Calculated properties

* Ba2PCl in R-3m, rhombohedral, (11-20) face, 11.4 Å slab: GGA-PBEsol (remark: doubtful: it includes the strain energy of another functional's geometry) surface energy 0.64 J/m2
* Sr3Ca2O5 in C2/m, monoclinic, (010) face, 5.2 Å slab: rigid-ion Morse (force field) surface energy 1.19 J/m2
* NiRu in P4/mmm, tetragonal, (110) face, 5.4 Å slab: GGA-PBEsol surface energy 2.96 J/m2
* alpha-MgH2, (001) face, 18.0 Å slab: r²SCAN+D4 (remark: doubtful: it includes the strain energy of another functional's geometry) surface energy 0.85 J/m2
* Cd4S3Te in R-3m, rhombohedral, (11-20) face, 5.8 Å slab: AM05 (remark: doubtful: it includes the strain energy of another functional's geometry) surface energy 0.68 J/m2
* Li3Ga2 in R-3m, rhombohedral, (0001) face, 4.6 Å slab: PET-OMAD-S (machine-learned potential) surface energy 0.69 J/m2
* Rb2ClBr in P4/mmm, tetragonal, (110) face, 5.8 Å slab: PW91 (remark: doubtful: it includes the strain energy of another functional's geometry) surface energy 0.16 J/m2
* TiMo in Cmmm, orthorhombic, (010) face, 18.4 Å slab: MACE-MPA-0 (machine-learned potential) surface energy 2.16 J/m2
* ScAgGe in P-62m, hexagonal, (10-10) face, 9.8 Å slab: rev-vdW-DF2 (remark: doubtful: it includes the strain energy of another functional's geometry) surface energy 1.55 J/m2
* WMo in Cmmm, orthorhombic, (010) face, 18.0 Å slab: MACE-MPA-0 (machine-learned potential) surface energy 3.03 J/m2
* NbCo6Ge6 in P6/mmm, hexagonal, (10-11) face, 3.7 Å slab: GGA-PBEsol surface energy 1.75 J/m2
* B2 RbI, (110) face, 12.3 Å slab: PBE+D4 (remark: doubtful: it includes the strain energy of another functional's geometry) surface energy 0.18 J/m2
* BiSb3 in R3m, rhombohedral, (11-20) face, 6.6 Å slab: PET-OMAD-S (machine-learned potential) surface energy 0.57 J/m2
* Hf2CN in Pmmn, orthorhombic, (010) face, 9.1 Å slab: MACE-MPA-0 (machine-learned potential) surface energy 1.79 J/m2
* Mg4ZnO5 in C2/m, (100) surface, 8.6 Å film: SCAN (remark: doubtful: it includes the strain energy of another functional's geometry) surface energy 3.33 J/m2
* Li2AuNiO4 in I-4m2, tetragonal, (100) face, 4.3 Å slab: MACE-MPA-0 (machine-learned potential) surface energy 0.58 J/m2
* alpha-quartz GeO2 in P3221, trigonal, (0001) face, 7.6 Å slab: SevenNet-0+D3(BJ) (machine-learned potential) surface energy 1.01 J/m2
* NaNO2 in Imm2, orthorhombic, (110) face, 15.2 Å slab: GGA-PBE surface energy 0.10 J/m2
* alumotantite (AlTaO4), (010) face, 5.6 Å slab: AM05 (remark: doubtful: it includes the strain energy of another functional's geometry) surface energy 0.99 J/m2
* TiNbInC in P-6m2, hexagonal, (11-20) face, 4.7 Å slab: GGA-PBE surface energy 2.08 J/m2
* Ta2As3P in Cm, monoclinic, (010) face, 5.0 Å slab: GGA-PBEsol surface energy 1.94 J/m2
* LiBC5 in Amm2, (010) surface, 7.6 Å film: PET-MAD-S 1.6 (machine-learned potential) surface energy 3.57 J/m2
* ZrMoN2 in P-6m2, hexagonal, (11-20) face, 5.9 Å slab: PET-OMAD-S (machine-learned potential) surface energy 2.30 J/m2
* TiGeO4 in Cmmm, orthorhombic, (010) face, 13.0 Å slab: GGA-PBE surface energy 0.73 J/m2